DFT-r2SCAN run on LaPd2Sb2 [P4/nmm] finished: lattice constant a = 4.696 Å, lattice constant c = 10.42 Å, density = 8.606 g/cm³, mean distance to the nearest neighbour = 2.804 Å, shortest distance between two atoms = 2.605 Å [measured: a = 4.568, c = 10.266 Å (CaBe2Ge2 type, polycrystal, x-ray diffraction)]
DFT-PBEsol run on Ga3Al5PAs7 [Pm], neutral Ga interstitial, 32-atom cell, from the pure elements finished: defect formation energy = 2.61 eV
r2SCAN+D3(BJ)-ATM run on CsBe2I5 [C2], Te_I (site 1 of 3), substituted fraction x = 1/20 finished: calculated widest gap near the Fermi level = 3.471 eV, calculated gap between filled and empty levels = 0.791 eV
HSEsol run on CaMnF6 [C2/m], (100) surface plane, film 3.9 angstroms in thickness finished: electron affinity = 5.38 eV